First-principles data

At the r²SCAN level, Ag3SF (space group R3) shows a highest transverse thin-film piezoelectric coefficient e31,f of 1.07 C m⁻² and a maximum harvesting FOM (e31,f)²/(ε_0ε_r) of 7.9 GPa. At the r²SCAN level, NaYP2O7 (space group P2_1) shows a highest transverse thin-film piezoelectric coefficient e31,f of 0.41 C m⁻² and a maximum harvesting FOM (e31,f)²/(ε_0ε_r) of 2.5 GPa.